Task: estimate the DFT-r2SCAN result for Ba5Fe11O20(BO3) [R3].
Answer: calculated density 4.79 g/cc, formation energy ΔEcp relative to the most competing phases 21 meV/atom and atomisation energy per atom 5.48 eV atom⁻¹

Task: estimate the DFT-r2SCAN result for CsLiCl2 [P4/mmm].
Answer: calculated density 2.46 g/cc, formation energy ΔEcp relative to the most competing phases 129 meV/atom and atomisation energy per atom 3.26 eV atom⁻¹

Task: estimate the r2SCAN+rVV10 result for Cs3CdI5 [I4/mcm].
Answer: calculated density 4.51 g/cc, formation energy ΔEcp relative to the most competing phases -2 meV/atom and atomisation energy per atom 2.67 eV atom⁻¹

Task: estimate the DFT-r2SCAN result for Co3Ni2Rh [P-62m].
Answer: calculated density 9.76 g/cc, atomisation energy per atom 4.84 eV atom⁻¹ and density of states at the Fermi level 0.45 per eV per atom